Computed values

r2SCAN predicts that Ti2HfMg3N6 (C2/m, no. 12) has a θD^el of 795.0 K. PBEsol predicts that SnCo2Zr2 (Cmmm, no. 65) has a θD^el of 320.9 K. r2SCAN predicts that Cu2In2SeS3 (C2) has a θD^el of 272.8 K. PET-OMat-S (machine-learned potential) gives Sc4BiTe2S (Pmmm) a θD^el of 259.7 K. PET-OMat-S (machine-learned potential) predicts that Al4Ag4Cu (I4/mmm, no. 139) has a θD^el of 248.1 K. PET-OMAD-S (machine-learned potential) predicts that Hf3CP (Cmcm, no. 63) has a θD^el of 392.0 K. PBEsol gives HfCu2S3 (C2/m, no. 12) a θD^el of 261.4 K. r2SCAN predicts that AgYSTe (P21, no. 4) has a θD^el of 240.6 K. PET-MAD-S 1.6 (machine-learned potential) gives Sn8Au7AgSb8 (P1, no. 1) a θD^el of 173.6 K. PBEsol predicts that AlAgZr (I4mm, no. 107) has a θD^el of 356.8 K. PBEsol gives MgSrO2 (P3121, no. 152) a θD^el of 423.2 K. PBEsol predicts that Sc5SiS5 (C2/m) has a θD^el of 516.9 K. SevenNet-0 (machine-learned potential) predicts that PtAgHg3Cu3 (Pmmm) has a θD^el of 127.4 K. PBEsol gives SbP5 (P21/m, no. 11) a θD^el of 337.4 K. PBEsol gives GaCoRhHf (F-43m, no. 216) a θD^el of 305.9 K. PBEsol gives Ga2CuAgTe2Se2 (C2, no. 5) a θD^el of 221.1 K. PET-MAD-S 1.6 (machine-learned potential) gives ordered In0.8Al0.2As0.4Sb0.6 (Imm2, no. 44) a θD^el of 225.6 K. SevenNet-0 (machine-learned potential) gives Zn3Ru2OsF18 (P3) a θD^el of 237.8 K. PBEsol predicts that Co5MoTi6 (Cmmm, no. 65) has a θD^el of 441.9 K. r2SCAN predicts that ordered Ta0.5Nb0.5As1.75P0.25 (P1, no. 1) has a θD^el of 437.1 K. MACE-MPA-0 (machine-learned potential) predicts that PtNaKAs2 (Cmcm, no. 63) has a θD^el of 141.4 K. PBEsol predicts that W2PtPd3 (Pmm2) has a θD^el of 382.3 K. r2SCAN predicts that MnWTa2 (Pmma, no. 51) has a θD^el of 351.6 K. PBEsol predicts that AgLi2AsSe4 (I-42m, no. 121) has a θD^el of 160.4 K.